With DFT-r2SCAN, we obtain for cleavage on the (001) plane of SiO2 (P41212) (α-cristobalite structure, cut between atomic planes 0.79 Å apart, with O outermost on both sides) (remark: on a k-mesh that may miss the band edges) a calculated band-gap energy at an unrelaxed cleavage opening of 1.4 Å of 2.64 eV, a calculated band-gap energy at an unrelaxed cleavage opening of 1.9 Å of 2.05 eV, a calculated band-gap energy at an unrelaxed cleavage opening of 2.6 Å of 1.77 eV and a calculated band-gap energy at an unrelaxed cleavage opening of 3.6 Å of 1.70 eV. Calculations on the S-vacancy pair (S_O–V_O) in monoclinic hafnium(IV) oxide (3-fold Hf-coordinated O site (mean distance 2.08 Å) and 3-fold Hf-coordinated O site (mean distance 2.08 Å), total magnetic moment 0 μB for q = +2 and 1 μB for q = +1, metastable configuration for q = +1) with DD-r2SCAN (remark: it has rearranged away from the named sites) yield a mass-weighted lattice relaxation ΔQ between the +2 and +1 charge states of 4.20 amu^½ Å and a maximum atomic displacement between charge states +2 and +1 of 0.30 Å.